| Crystal | Space group | Case | Theory | Remark | Result |
|---|---|---|---|---|---|
| Mn₆FePt | P4/mmm, #123 | Cu incorporated on the Mn sublattice (Cu(Mn)) (next to 2 Fe, 8 Mn and 2 Pt), 1 of 24 replaced | GGA-PBEsol | doubtful: the cells may be in different spin or electronic states, so their differences needn't come from the stated change | cell length a 3.581 angstrom; unit-cell parameter c 7.090 angstrom; doped-site bond distance d_avg, averaged over the 12 nearest neighbours 2.548 angstrom; change in cell volume per atom 0.463 % |
| V₃W₅ | Im3̄m, #229 | Mo incorporated on the W sublattice (Mo(W)) (next to 8 W), 1 of 20 replaced | r²SCAN | - | cell length a 6.190 angstrom; doped-site bond distance d_avg, averaged over the 8 nearest neighbours 2.675 angstrom; change in cell volume per atom -0.125 % |
| BaNiCu2 | R-3m | - | r²SCAN | - | cell length a 4.179 angstrom; unit-cell parameter c 16.32 angstrom |
| CaMgAsO4F | C2/c | P substituting for O (3-fold site), 12.5% P | HSE | - | cell length a 6.826 angstrom; cell length b 9.122 angstrom; unit-cell parameter c 7.376 angstrom; average distance from the impurity site to its closest neighbour 2.198 angstrom; change in cell volume per atom 8.833 % |